Task: estimate the PET-OMAD-S (machine-learned potential) result for Li<sub>2</sub>SiSe<sub>3</sub> in #36.
Answer: energy of formation -0.86 eV per atom

Task: estimate the GGA-PBEsol result for PbZrO<sub>3</sub> (lead zirconium oxide) in #55.
Answer: energy of formation -2.54 eV per atom

Q: What does HSE give for Rb<sub>2</sub>Cu<sub>2</sub>Mn<sub>2</sub>Te<sub>3</sub>S in #5 (remark: not the ground state)?
A: The energy of formation is -0.84 eV per atom.

Task: estimate the PET-OMat-S (machine-learned potential) result for Cr4AgZnS8 in F-43m.
Answer: energy of formation -0.67 eV per atom

Task: estimate the r2SCAN+rVV10 result for BaCaBiBr in #166.
Answer: energy of formation -1.73 eV per atom

Q: What does PET-MAD-S 1.6 (machine-learned potential) give for Mg<sub>3</sub>ZnCd<sub>2</sub>Se<sub>3</sub>Te<sub>3</sub> in #8?
A: The energy of formation is -0.98 eV per atom.

Q: What does TM give for Mg<sub>3</sub>Ir<sub>2</sub>PtIn<sub>3</sub> in #189 (remark: doubtful: it includes the strain energy of another functional's geometry)?
A: The energy of formation is -0.34 eV per atom.

Task: estimate the HSE result for WTiO<sub>4</sub> in #119 (remark: doubtful: it includes the strain energy of another functional's geometry).
Answer: energy of formation -2.36 eV per atom

Task: estimate the HSE result for Sc<sub>8</sub>TeSe<sub>3</sub> in #38.
Answer: energy of formation -0.96 eV per atom

Task: estimate the r2SCAN+D3(BJ) result for V<sub>5</sub>InC<sub>2</sub> in #71.
Answer: energy of formation -0.37 eV per atom

Task: estimate the OFR2 result for IrCo<sub>2</sub>Ga in #216 (remark: doubtful: it includes the strain energy of another functional's geometry).
Answer: energy of formation -0.12 eV per atom

Q: What does LDA give for YAlGeO<sub>5</sub> in #55 (remark: doubtful: it includes the strain energy of another functional's geometry)?
A: The energy of formation is -3.13 eV per atom.

Q: What does rVV10 give for HfSTe in #10?
A: The energy of formation is -1.21 eV per atom.

Q: What does WC give for CaMgZn<sub>2</sub>Se<sub>4</sub> in #38?
A: The energy of formation is -1.00 eV per atom.

Task: estimate the r²SCAN result for SrZn<sub>2</sub>InGa in #44.
Answer: energy of formation -0.39 eV per atom

Q: What does r²SCAN give for Pd<sub>2</sub>AlS<sub>3</sub> in #8?
A: The energy of formation is -0.69 eV per atom.